Calculated properties

Crystal; Space group; Case; Theory; Remark; Result
MgO; Fm-3m; Na on Mg's site next to Na on Mg's site, charge -1, spin 1/2, about C2v symmetry, nucleus: Mg with 6 O at 2.03 to 2.12 Å, 2.05 Å from the atom with the most spin, mean of 2 alike; PBEsol on HSE06 geometries; "HSE06, which gave the structure, may spread the hole too far; the isotropic part lacks core polarization"; "²⁵Mg Fermi contact term a_iso 2.40 MHz; axial component b of the ²⁵Mg hyperfine tensor (A∥ = A_iso + 2b) -0.28 MHz"
wurtzite gallium mononitride; -; defect pair of Mn substituting for Ga and Si substituting for Ga, charge +1, spin 2, about Cs symmetry, nucleus: Ga with 4 N at 1.93 to 1.95 Å, 3.23 Å from the atom with the most spin, mean of 2 alike; PBEsol on HSE06 geometries; the isotropic part lacks core polarization; "isotropic hf interaction constant a of ⁶⁹Ga 18.7 MHz; axial hyperfine coupling constant b of ⁶⁹Ga (with A∥ = a + 2b) 1.20 MHz"
Al(N(CH₃)₂)3 + Si₂H₆ → AlH(N(CH₃)₂)2 + CH₃N(CH₃)SiH₂SiH₃ (gas phase); -; -; transition-state theory with Eckart tunneling on r2SCAN-D4//ωB97X-D3(BJ); not checked against measurements; "log10 of the high-pressure-limit rate constant (cm³ molecule⁻¹ s⁻¹) at 100 °C -17.5; log10 of the high-pressure-limit rate constant (cm³ molecule⁻¹ s⁻¹) at 200 °C -17.0; log10 of the high-pressure-limit rate constant (cm³ molecule⁻¹ s⁻¹) at 300 °C -16.6; log10 of the high-pressure-limit rate constant (cm³ molecule⁻¹ s⁻¹) at 400 °C -16.3"
amorphous Ga-Zn-O with Ga:Zn = 1:1; -; "Zn atom (bonded to 4 O; 3.20 Å from the defect) at an O vacancy with one H 2.2 Å away (charge -1; as H on metal; the missing O was bonded to 2 Ga and 2 Zn; the metals nearest to the vacant site are Ga at 1.4 Å, Ga at 1.6 Å, Zn at 2.1 Å, Zn at 2.6 Å and Zn at 2.7 Å)"; HSE06 on r2SCAN geometries; "such values missed their lab check; a learned potential made the glass; metals trap two of the electrons"; QCC C_Q for Zn-67 -13.1 MHz
trigonal lithium metaniobate; -; interstitial K atom; r2SCAN with HSE06 band edges; "a lower state may be missing; a further charge may be stable"; lowest stable defect charge state 0.00 e
wurtzite Al₀.₆₇Sc₀.₃₃N(0001) film sandwiched between two Pt(111) electrodes under short-circuit boundary conditions; -; 8-cation-plane film, zigzag-chain ordered alloy, fcc Pt electrodes strained in-plane to match the film, sharp interfaces, single domain, terminal cation layer at the top interface fully substituted by Sc, P directed away from the top interface; r2SCAN+rVV10; not checked against measurements; out-of-plane electric field in the film (negative when opposite to the polarization) -1.0 MV/cm
am-SiO₂ with 4.1 F per nm² of surface; -; ligand transfer F* + Ga(NMe2)3 → NMe2* + GaF(NMe2)2, which hands NMe2 to a top Si atom (originally bonded to 3 O and 1 F), 1.45 nm² surface cell; r2SCAN+rVV10; "not checked against measurements; one patch of a glass that a learned potential made; other bonds change too; the surface is metastable, as it has a lower form"; "net reaction energy including product desorption, relative to the separated reactants 0.02 eV; reaction energy from the separated reactants to the adsorbed products, before desorption -1.01 eV; energy to desorb the gaseous product 1.03 eV"
Zr(CH3O)(MeCp)2(CH2) adsorbed on Al-terminated D023-ZrAl3(110); -; -; RPBE//rev-vdW-DF2; the same calculation in rev-vdW-DF2 missed its lab check; formation energy ΔEf with respect to solid zirconium and gaseous CH₄, H₂O and H₂ 13.60 eV
cobalt disilicide (CoSi₂); Fm-3m, cubic; (111) cleavage through a layer of substitutional Pd on Co sites, C1 fluorite type, Pd density 2.05 nm⁻² (1/4 planar primitive cells), cell kept neutral, split between atomic planes 1.53 Å apart, Si as the outermost layer on each side; RPBE on rescaled r2SCAN geometries; not checked against measurements; "W_sep(with Pd) − W_sep(pure) per Pd atom for rigid cleavage -0.57 eV; ideal cleavage strength (rigid separation, estimated at the opening where the r2SCAN stress peaks) 23.7 GPa; relative shift of the maximum traction from the pure-crystal value, estimated at the opening of maximum traction in r2SCAN -5.7 %"
amorphous Ga-Zn-O with Ga:Zn = 1:2; -; "O atom (bonded to 1 Ga and 2 Zn; 3.30 Å from the defect) at an O vacancy (charge 0; the missing O was bonded to 1 Ga and 3 Zn; nearest metals Zn at 1.6 Å, Zn at 1.7 Å, Ga at 1.8 Å, Zn at 2.3 Å and Zn at 3.5 Å)"; r²SCAN; "such values missed their lab check; a learned potential made the glass"; "oxygen-17 quadrupolar coupling C_Q 5.60 MHz; quadrupolar asymmetry parameter ηQ 0.20"
amorphous InGaZnO₄ with 2 F substituted for each O at 3.4 per nm², from the bare surface; -; recoil ejection of ZnF from the surface, kick along the outward normal to the group ZnF as a whole with ligands that it shared with its neighbours, which has 2 Zn-O, 2 Zn-F and 1 F-Ga bonds to the surface and whose Zn lies 1.20 Å below the highest atom, 1.16 nm² cell at 0 K, one trajectory after a recoil of 7.585 eV; r2SCAN molecular dynamics; "may be off, as the trajectory didn't conserve energy well; a learned potential made the glass"; "ΔE_pot at 150.21 fs 4.67 eV; ΔE_pot at 192.12 fs 5.25 eV"
amorphous In-Ga-Zn-O (In:Ga:Zn = 3:2:1); -; "O atom (bonded to 2 In, 1 Ga and 1 Zn; 2.76 Å from the defect) at an O vacancy (charge +2; the missing O was bonded to 1 In, 1 Ga and 1 Zn; nearest metals Ga at 2.2 Å, In at 2.5 Å, Zn at 2.6 Å, In at 3.1 Å and Ga at 3.5 Å)"; LAK on r2SCAN geometries; "such values missed their lab check; a learned potential made the glass"; oxygen-17 quadrupolar coupling C_Q 1.82 MHz
InAs (F-43m) with Ca on 6.25% of the In sites (1.1×10²¹ cm⁻³); -; periodic array of neutral dopants, at the undoped r2SCAN+rVV10 lattice, no spin-orbit coupling; r²SCAN; not checked against measurements; "shift of the valence band maximum on doping, referenced to the host atomic cores 0.013 eV; valence-band-edge spectral weight after doping 95 %; atom-projected weight of Ca at the valence band edge EV 3.0 %; EC(doped) − EC(undoped) with the host cores aligned 0.267 eV; retained spectral weight at the conduction band minimum (CBM) 86 %; percentage contribution of calcium to the conduction band minimum (CBM) 0.5 %"
hexagonal La2O3; P-3m1; C on O's site, net spin 2 μB at charge +2 and 1 μB at charge +1; HSE; one charge is never the lowest (negative U); "mass-weighted displacement ΔQ between charge states +2 and +1 3.41 amu^½ Å; max. atomic displacement, +2/+1 0.28 Å"
rock salt Al0.75Sc0.25N with C on 2.08% of the anion sites and O on 2.08% of the anion sites; -; 0 GPa, Al₃₆Sc₁₂CN₄₆O quasirandom supercell, single configuration; DFT-LDA; the same calculation in HSE06 missed its lab check; computed band-gap energy (counting any defect levels) 1.52 eV
the gas-phase dissociation Zr(SiH3)(NMe2)3 → Zr(SiH3)(NMe2)2 + NMe2; -; -; ωB97M-V//ωB97X-D3(BJ); not checked against measurements; dissociation energy at 0 K 4.04 eV
amorphous In-Ga-O with In:Ga = 1:5; -; "Ga atom (bonded to 4 O; 3.80 Å from the defect) at an O vacancy (charge 0; the missing O was bonded to 3 Ga; nearest metals Ga at 1.5 Å, Ga at 1.6 Å, Ga at 2.3 Å, In at 3.5 Å and Ga at 3.7 Å)"; HSE06 on r2SCAN geometries; "such values missed their lab check; a learned potential made the glass"; ⁷¹Ga quadrupolar coupling constant C_Q -27.8 MHz
normal Hf-O bond in the near-interface region of HfSiO₄ on Si(001); -; 1.4 Å into the amorphous HfSiO4 from interface 1, the upper (001) face of Si against HfSiO4, total charge 0, reaction: Hf-O + H2O → Hf-OH + H-O; RPBE; "one path at one site in one model; the bonds that change differ from those named; not checked against measurements"; "initial-state energy relative to the isolated neutral site and gas-phase H₂O 0.66 eV; saddle-point energy relative to the neutral site and H₂O at infinite separation 2.33 eV; ΔEFS vs. neutral site + H₂O(g) 1.75 eV"
amorphous In-Ga-Zn-O (In:Ga:Zn = 1:1:4); -; "O atom (bonded to 2 In and 2 Zn; 3.54 Å from the defect) at an O vacancy (charge 0; the missing O was bonded to 1 In and 3 Zn; nearest metals Zn at 1.5 Å, Zn at 1.6 Å, Zn at 1.6 Å, In at 2.4 Å and Zn at 3.6 Å)"; HSE06 on r2SCAN geometries; "such values missed their lab check; a learned potential made the glass; the sign means little, as η is near 1"; oxygen-17 quadrupolar coupling C_Q 3.08 MHz
OsAl; Pm-3m; free-standing 2.33 nm thick (110) film, 11 atomic layers; PBEsol on rescaled r2SCAN geometries; -; density of states at the Fermi level 0.768 states/(eV atom)
Mn/Pt(100) (single adatom); -; -; r2SCAN+rVV10; -; "shortest distance to an Pt atom at the transition state of the lowest-barrier hop 2.43 Å; vertical distance above the clean surface's outermost atom at the saddle of the minimum-barrier hop 1.95 Å; Bader charge at the saddle point of the lowest-barrier hop 0.90 e; magnitude of the adatom's Hirshfeld spin moment at the transition state of the lowest-barrier hop 4.66 μ_B"
gaseous InMe2(iBu); -; name: isobutyldimethylindium; binary-encounter-Bethe (BEB) theory on G0W0 levels//ωB97X-D3(BJ); not checked against measurements; "Maxwellian-averaged ionization rate coefficient at an electron temperature of 2 eV 6.8e-16 m³/s; Maxwellian-averaged ionization rate coefficient at an electron temperature of 3 eV 5.2e-15 m³/s; Maxwellian-averaged ionization rate coefficient at an electron temperature of 5 eV 3.3e-14 m³/s; Maxwellian-averaged ionization rate coefficient at an electron temperature of 10 eV 1.7e-13 m³/s"
reaction SiH* → H* + Si* on Si-terminated Mo3Si(110) precovered with 4.4 Cl per nm²; -; surface cell area 1.35 nm²; r2SCAN+rVV10//rev-vdW-DF2; the same calculation in rev-vdW-DF2 missed its lab check on clean surfaces' barriers; "transition-state energy relative to the adsorbed reactant 0.53 eV; reverse activation barrier from the separately adsorbed products 0.22 eV"
F-43m ZnTe host with lithium incorporated at 1.56% of the zinc lattice positions (2.8×10²⁰ cm⁻³); -; regular array of uncharged dopant atoms, r2SCAN+rVV10-optimized cell of the undoped host, spin-orbit effects omitted; r²SCAN; the same calculation in HSE06 missed its lab check; "computed hole-induced band gap change in the pristine host (jellium model, equal carrier density) 0.005 eV; increase in the absorption threshold energy on adding the same number of holes to the undoped host in jellium 0.203 eV; optical effective mass for the same hole doping modelled by a uniform neutralising background instead of dopants 0.510 m_0; unscreened plasma energy of the undoped host at the same hole concentration with a jellium background 0.867 eV"